Simulation summary

According to G0W0 from r²SCAN, SrHg3Ti4O12 (space group P63/mcm) has a computed excess of the least direct gap over the band gap by G0W0, before the exciton of 0.19 eV.
At the r²SCAN level, HgCaO2 (space group R-3m, rhombohedral) shows a share of the positive part of the expansion at 300 K that modes with a negative Grüneisen parameter cancel, by r2SCAN of 4 % and a mean linear thermal expansion at 300 K in the full quasi-harmonic approximation by r2SCAN of 9.3 10⁻⁶/K.
According to r²SCAN, LaNiO3 (space group R-3c) has a shear modulus of 80 GPa and a Young's modulus of 210 GPa.
At the HSE level, TiSn3O8 (space group Immm) shows a magnetic moment of 0.00 μB/atom.
According to r²SCAN+U, BiVWO6 (space group Pna21) has a largest atomic moment of 1.49 μB, a magnetisation of 0.21 T and a lead of parallel spins over the best other order of 3 meV per magnetic atom.
At the strained cells' levels (r²SCAN, without spin-orbit coupling) level, AlBiTe (space group Pnma, orthorhombic) (temperature: 600, bands: hse06, carriers: electrons, doping: 19) shows an electrons' deformation potential of 3.0 eV.
According to r²SCAN, Al2Co3Ge2 (space group R-3m, rhombohedral) has a density of 7.10 g/cm³, an energy above competing phases of 81 meV/atom, a cohesive energy of 4.41 eV/atom and a states at Fermi level of 0.23 per eV per atom.
According to r²SCAN, the C40 NbGe2(10-11) surface has a work function of 4.56 eV.
According to r²SCAN+rVV10, Nb2BaO4 (space group Pmmn, orthorhombic) has a density of 6.48 g/cm³, an energy above competing phases of 54 meV/atom and a cohesive energy of 6.78 eV/atom.
According to HSE, InLa3O6 (space group Cmc21, orthorhombic) has a magnetic moment of 0.00 μB/atom.
At the r²SCAN+rVV10 level, Er3AsSeS (space group Imm2, orthorhombic) shows a least plasma energy over polarisations of 4.81 eV, a ratio of the second-greatest to the greatest of the three principal plasma energies of 0.94, a share of sunlight that a flat surface absorbs of 41 %, a transmittance of daylight through a film 10 nm thick of 83 %, a plasmonic quality −ε1/ε2 at 633 nm of 1.06 and a reflectance at 633 nm of 49 %.
At the r²SCAN+rVV10 level, SiPF7 (space group P1, triclinic) shows a density of 2.34 g/cm³, an energy above competing phases of 23 meV/atom and a cohesive energy of 4.62 eV/atom.